* wurtzite beryllia, Mg substitutional on Be, charge-neutral: HSE d(Mg–O) for the 3 closest O atoms 1.84 Å, Mg–O bond-stretching force constant (3 nearest O neighbours) 14.0 eV/Å², d(Mg–O) for the 4th nearest O atom 1.87 Å, Mg–O stretching force constant for the 4th nearest O atom 11.8 eV/Å²
* monoclinic ZrO2 (P21/c), Mg on Zr's site, charge -2: GGA-PBEsol dNN(Mg–O) 2.03 Å, radial force constant of the shortest Mg–O pair 3.0 eV/Å², separation of magnesium from its 2nd nearest neighbouring oxygen atom 2.09 Å, radial Mg–O force constant kr (2nd closest neighbouring O atom) 1.4 eV/Å², d(Mg–O) for the 3rd nearest O atom 2.15 Å, spring constant for stretching between magnesium and the 3rd closest oxygen atom 0.6 eV/Å²
* bixbyite indium(III) oxide, Mg substitutional on In, In(C2) site, q = -1: GGA-PBEsol d(Mg–O) for the 2 closest O atoms 2.09 Å, Mg–O bond-stretching force constant (2 nearest O neighbours) 2.0 eV/Å², magnesium–oxygen separation for the 3rd to 4th closest neighbouring oxygen atoms 2.18 Å, k_stretch(Mg–O) for the 3rd–4th nearest O 0.4 eV/Å², interatomic distance r between Mg and its 5th–6th closest O atoms 2.20 Å, Mg–O stretching force constant for the 5th to 6th nearest O atoms 0.3 eV/Å²
* rhombohedral indium gallium zinc oxide (R3m), Mg substitutional on In, ordered model, q = +1: HSE d(Mg–O) for the 6th nearest O atom 2.20 Å, Mg–O stretching force constant for the 6th nearest O atom -0.1 eV/Å²
* rutile stannic oxide, Mg substitutional on Sn, charge state -2: GGA-PBEsol d(Mg–O) for the 2 closest O atoms 2.08 Å, Mg–O bond-stretching force constant (2 nearest O neighbours) 2.4 eV/Å², magnesium–oxygen separation for the 3rd to 6th closest neighbouring oxygen atoms 2.09 Å, k_stretch(Mg–O) for the 3rd–6th nearest O 2.1 eV/Å²